Computed values

Compound; Space group; System; Theory; Remark; Result
Ca2MgHgAs4; I-4m2; on the lattice of Ba2MgHgAs4; r²SCAN; -; "mean nearest-neighbor separation 2.947 Å; average distance from the Ca site to its 8 nearest neighbors 3.345 Å"
Al5Ni4Ta; P4/mmm, no. 123; biaxial ε_∥ = +0.5%, (001) plane; GGA-PBEsol; -; mean atomic volume 12.7 Å3/atom
Zn2Rh3Sb; P-3m1, no. 164; uniaxially strained by -1.6% along [11-20]; mBEEF; -; DOS within ~0.2 eV of E_F 0.392 states/eV per atom
Co3Ag3Cu; Cm; -; EAM (force field); without LO-TO splitting; highest-frequency Γ mode without LO–TO splitting 259 cm^-1